DFT results

Calculations on a cobalt atom occupying a titanium lattice site in anatase TiO2 (charge 0, spin 1/2, about C2v symmetry, nucleus: O with 2 Ti at 1.90 to 1.98 Å and 1 Co at 1.91 Å, 1.91 Å from the atom with the most spin, mean of 2 alike) with DFT-HSE06 (remark: a lower, rearranged state exists) yield a local p-channel spin population (PAW-sphere projection) of -0.031 electrons. Calculations on gaseous Ge(OH)(iPr-amd) (name: (N,N'-diisopropylacetamidinato)(hydroxo)germanium) with ωB97M-V//ωB97X-D3(BJ) yield a N 2p character of the orbital vacated on vertical ionization of 84 %, a C 2p character of the orbital vacated on vertical ionization of 8 % and a root-mean-square orbital radius r_rms of the electron removed by vertical ionization of 1.9 Å. Calculations on phosphorus hopping between interstitial positions in hexagonal TaSi2 [P6222, No. 180] (the diffusing phosphorus pushes a host silicon atom off its site and takes its place along the way) with DFT-r2SCAN (remark: not checked against measurements) yield a migration barrier for 3D diffusion without ZPE correction of 0.95 eV and a ZPE-corrected migration barrier for 3D diffusion of 0.93 eV. With RPBE//rev-vdW-DF2, we obtain for the reaction 18/5 CuAl(s) + Al(C2H5)3(g) → 2/5 Cu9Al4(s) + 3/4 Al4C3(s) + 15/4 CH4(g) (remark: this method missed its lab check, putting depositions too far uphill) a reaction energy (electronic) of -2.06 eV, a reaction Gibbs energy at 200 °C with all gaseous species at partial pressures of 1 bar of -3.58 eV, a reaction Gibbs energy at 300 °C with all gaseous species at partial pressures of 1 bar of -3.85 eV and a reaction Gibbs energy at 400 °C with all gaseous species at partial pressures of 1 bar of -4.11 eV. With DFT-r2SCAN, we obtain for Sb interstitial in a-Ta39Al14N47 (relaxed from the largest voids, site-averaged) (remark: not checked against measurements; a learned potential made the glass) a solution energy referenced to bulk Sb of 2.57 eV. With r2SCAN with semicore states, we obtain for an O atom (bonded to 1 Ga and 3 Zn at 1.82 to 2.11 Å) in amorphous Ga-Zn oxide (Ga:Zn = 1:1) (defect-free, quenched sample 5) (remark: such values missed their lab check; a learned potential made the glass) a C_Q(¹⁷O) of -2.59 MHz. With rev-vdW-DF2//r2SCAN+rVV10, we obtain for the reaction O-GaEt2* + NH2 → O-GaEt(CH2CH2)* + NH3 (hydrogen abstraction by a radical; following O-H* + GaEt3 → O-GaEt2* + C2H6; the grafted Ga is bonded to one O and one OH of the surface) on α-cristobalite SiO2(101) with 4.9 single silanols per nm² (1.63 nm² cell) (remark: not checked against measurements) a reaction energy from separated reactants to separated products of -0.61 eV, a net energy change for adsorption plus surface reaction, starting from separated reactants and excluding product desorption of -1.28 eV and an energy of desorption of the volatile reaction product of 0.67 eV. With ωB97X-D3(BJ), we obtain for the product complex of the gas-phase protolysis Pt(CH3)3Cp + HBr → Pt(CH3)3Br + CpH (singlet spin state) a length of the Pt–C bond that is cleaved in the reaction of 2.50 Å, a Pt-C MBO (bond broken on reaction) of 0.46, a length of the H–Br bond that is cleaved in the reaction of 5.21 Å, a H-Br MBO (bond broken on reaction) of 0.00, a r(Pt–Br) for the bond made in the reaction of 2.51 Å and a MBO of the Pt–Br bond that forms in the reaction of 0.66. Calculations on a defect pair of a beryllium atom occupying a boron lattice site and an aluminum atom occupying a boron lattice site in h-BN [P63/mmc, No. 194] (at the measured lattice, charge 0, spin 1/2, about C1 symmetry, nucleus: Be with 3 N at 1.54 to 1.59 Å, part of the defect, 1.59 Å from the atom with the most spin) with r2SCAN on HSE06 geometries yield an isotropic hyperfine coupling constant for ⁹Be of 5.92 MHz, a ⁹Be anisotropic hyperfine parameter b (A∥ = a + 2b) of -1.55 MHz, a ⁹Be quadrupole coupling constant of 2.21 MHz and a Voronoi spin population of the atom of 0.004 electrons. Calculations on a Ga dangling bond with N_3 back-bonding and an added H, near the SiO2/GaN interface on the polar faces (d = 0.6 Å into GaN, interface 1: Ga-polar GaN(0001)/SiO2) with DFT-HSE06 (remark: one site in one model; a lower structure may be missing; not checked against measurements) yield a passivation energy ΔE_pass w.r.t. molecular H2 at EF − E_VBM = Eg/2 in GaN (< 0 if exothermic) of 0.30 eV. With ωB97M-V//r2SCAN+rVV10, we obtain for the reaction Sr* + TMEDA(g) → Sr(TMEDA)* (TMEDA = tetramethylethylenediamine) at a top Sr atom (originally bonded to 7 F) on SrF2(111) facet (A = 1.29 nm² per surface cell) (remark: not checked against measurements) a reaction energy ΔE for taking up the ligand of -1.00 eV. With r2SCAN with semicore states, we obtain for a Zn atom (bonded to 4 O at 1.92 to 2.05 Å) in amorphous Ga-Zn mixed oxide with a molar Ga-to-Zn ratio of 1:2 (defect-free, melt-quenched sample 3) (remark: such values missed their lab check; a learned potential made the glass) a ⁶⁷Zn C_Q of 25.3 MHz. With harmonic transition-state theory on optB88-vdW//rev-vdW-DF2, we obtain for the reaction Rh(EtCp)(cod)* + O* → Rh(cyclo[C(CHCH3)CHCHCHCH])(cod)* + OH* on Rh(111) (cod: 1,5-cyclooctadiene) (remark: the same calculation in rev-vdW-DF2 missed its lab check on barriers; an adsorbate's ring lies on the surface, and has nearly left its metal; the barrier may be too low, as DFT didn't follow the whole path) a 300 °C reverse rate constant per site at unit coverages, log10(k/s⁻¹) of -8.2. With rev-vdW-DF2, we obtain for Ru(acac)2(CO)2 adsorbed on Ru/Si-terminated CsCl-type RuSi(110) (acac: acetylacetonate) a shortest Ru-Ru bond length at the adsorbate/surface interface of 3.04 Å and a minimum bond length from adsorbed-species oxygen to surface silicon of 1.76 Å. Calculations on a freestanding (100)-oriented film of rocksalt GaN (Fm-3m, 8 cation layers thick) (2×2 surface unit cell, area 36 Å², HF adsorbed on both sides, 2 on each) with r2SCAN+rVV10 (remark: not checked against measurements; the film left that phase as it relaxed, and what it became depends on the search) yield an excess stress per surface in the direction of the 5.96 Å cell edge (positive values tensile) of 21.71 N/m, an excess stress per surface transverse to the 5.96 Å cell edge (positive values tensile) of -8.71 N/m and an unsigned excess shear stress τ per film face along the cell's 5.96 Å side of 0.01 N/m. With r2SCAN on r2SCAN+rVV10 geometries, we obtain for a C atom (in CHO2; bonded to H and 2 O) of the adsorbed product of the step OH* + HCOOH → O2CH* + H2O on hydroxylated β-Ga2O3(010) surface with 5.8 terminal and 5.8 bridging OH groups per nm² (surface concentration Γ = 0.73 nm⁻²) (remark: the product may have lower forms; less sure, as electrons probably drifted into a level that the hole pulls down) a q_Bader(C) with the core hole (hole charge included) of 0.46 e and a Bader electrons gained by the adsorbate upon core-hole creation (overestimates the charge transfer) of 0.25.